Q: What does GGA-PBEsol give for a thin film exposing the (001) face of GaAg6Au5 (~12 Å slab cut parallel to {110} of the tetragonal parent structure, with Li occupying the outermost Ag sites)?
A: The ⟨d_NN⟩ is 2.777 angstrom, the separation of the outermost nuclei along the surface normal is 10.28 angstrom and the substituent–host NN distance in the slab is 2.873 angstrom.

Task: estimate the GGA-PBEsol result for a thin film exposing the (10-10) face of AlTaTi (~8 Å thick, outermost Al replaced by Ga).
Answer: ⟨d_NN⟩ 2.604 angstrom, separation of the outermost nuclei along the surface normal 6.525 angstrom and substituent–host NN distance in the slab 2.577 angstrom

Q: What does r²SCAN give for NiIr4Y5 (110) (P4/mmm, #123) (thickness t = 4.7 Å)?
A: The ⟨d_NN⟩ is 2.729 angstrom, the slab thickness between the outermost nuclei is 2.568 angstrom and the smallest interatomic separation is 2.539 angstrom.

Task: estimate the r²SCAN result for the (0001) surface of Pd3AuSn2Sb6 (R-3) (3.8 Å film).
Answer: ⟨d_NN⟩ 2.809 angstrom, slab thickness between the outermost nuclei 2.115 angstrom and smallest interatomic separation 2.780 angstrom

Q: What does r²SCAN give for the (10-10) surface of Fe3Al (P63/mmc) (8.8 Å film)?
A: The ⟨d_NN⟩ is 2.484 angstrom, the slab thickness between the outermost nuclei is 7.637 angstrom and the smallest interatomic separation is 2.396 angstrom.

Q: What does r²SCAN give for GaAl2B3N6 (10-10) (P31m, #157) (thickness t = 8.6 Å)?
A: The ⟨d_NN⟩ is 1.594 angstrom, the slab thickness between the outermost nuclei is 7.520 angstrom and the smallest interatomic separation is 1.435 angstrom.

Q: What does r²SCAN give for Hg4CdS2Se3 (100) (I-4m2, #119) (thickness t = 6.4 Å)?
A: The ⟨d_NN⟩ is 2.572 angstrom, the slab thickness between the outermost nuclei is 4.745 angstrom and the smallest interatomic separation is 2.489 angstrom.

Q: What does r²SCAN give for Zr2YN3 (001) (I4/mmm, #139) (thickness t = 13.9 Å)?
A: The ⟨d_NN⟩ is 2.239 angstrom, the slab thickness between the outermost nuclei is 11.77 angstrom and the smallest interatomic separation is 2.145 angstrom.

Task: estimate the GGA-PBEsol result for a thin film exposing the (110) face of PdMoV2 (~11 Å thick, outermost Pd replaced by Pt).
Answer: ⟨d_NN⟩ 2.533 angstrom, separation of the outermost nuclei along the surface normal 8.575 angstrom and substituent–host NN distance in the slab 2.537 angstrom

Q: What does r²SCAN give for Cu2AgNi (11-20) (R3m, #160) (thickness t = 5.3 Å)?
A: The ⟨d_NN⟩ is 2.441 angstrom, the slab thickness between the outermost nuclei is 4.386 angstrom and the smallest interatomic separation is 2.332 angstrom.

Q: What does GGA-PBEsol give for AlFe2 (0001) (P-3m1, #164) (thickness t = 7.6 Å)?
A: The ⟨d_NN⟩ is 2.346 angstrom, the slab thickness between the outermost nuclei is 6.190 angstrom and the smallest interatomic separation is 2.248 angstrom.

Q: What does GGA-PBEsol give for a thin film exposing the (100) face of AuPtLaSi2 (ca. 11 Å thick, in the ordered crystal's own setting, outermost Au sites occupied by Pd)?
A: The ⟨d_NN⟩ is 2.575 angstrom, the separation of the outermost nuclei along the surface normal is 8.783 angstrom and the substituent–host NN distance in the slab is 2.460 angstrom.